DFT results

Task: estimate the r2SCAN result for Be2Pd3Y (P6/mmm).
Answer: net magnetic moment μ 0.00 μB/atom

Q: What does r2SCAN give for CdTcZr2 (P4/mmm)?
A: The net magnetic moment μ is 0.00 μB/atom.

Q: What does r2SCAN give for MoLi2F5 (C2/m)?
A: The net magnetic moment μ is 0.00 μB/atom.

Task: estimate the HSE06 result for Ti2LiNa3O6 (C2/m).
Answer: net magnetic moment μ 0.00 μB/atom

Q: What does r²SCAN+rVV10 give for HgTl2GeSe4 (I-42m)?
A: The net magnetic moment μ is 0.00 μB/atom.

Task: estimate the PBEsol result for PtCaBa (Pnma).
Answer: net magnetic moment μ 0.00 μB/atom

Q: What does r²SCAN+rVV10 give for Ga2OF2 (C2/c)?
A: The net magnetic moment μ is 0.00 μB/atom.

Task: estimate the r2SCAN result for caesium hydroxide (P3m1).
Answer: net magnetic moment μ 0.00 μB/atom

Q: What does r2SCAN give for Al4CuCoMg2 (Amm2)?
A: The net magnetic moment μ is 0.00 μB/atom.

Task: estimate the r²SCAN+rVV10 result for AgBa2LiTe4 (P-4m2).
Answer: net magnetic moment μ 0.00 μB/atom

Q: What does r²SCAN+D4 give for AuBiBr6 (C2/c)?
A: The net magnetic moment μ is 0.00 μB/atom.

Task: estimate the r2SCAN result for CaGeB (P-6m2).
Answer: net magnetic moment μ 0.00 μB/atom

Task: estimate the r2SCAN result for RhOs (P-6m2).
Answer: net magnetic moment μ 0.00 μB/atom

Task: estimate the r²SCAN+rVV10 result for GaFeCu2Te4 (I-4).
Answer: net magnetic moment μ 0.00 μB/atom

Q: What does r2SCAN give for WCu6SiSe8 (F-43m)?
A: The net magnetic moment μ is 0.00 μB/atom.

Q: What does r2SCAN give for ScTl2NaCl6 (Fm-3m)?
A: The net magnetic moment μ is 0.00 μB/atom.